Calculated properties

According to r2SCAN + T-matrix and Boltzmann transport, interstitial fluorine (F_i) in 3C-SiC (charge state -1, free-carrier scattering neglected) (remark: this method missed its lab check on dopants that give free carriers; the defect's scattering is probably a little low; may not be converged in the phonon mesh) has a lattice thermal conductivity at 300 K (1e17 defects/cm³) of 505 W/(m K), a lattice thermal conductivity at 300 K (1e18 defects/cm³) of 500 W/(m K), a lattice thermal conductivity at 300 K (1e19 defects/cm³) of 461 W/(m K), a lattice thermal conductivity at 300 K (1e20 defects/cm³) of 314 W/(m K) and a lattice thermal conductivity at 300 K (1e21 defects/cm³) of 147 W/(m K).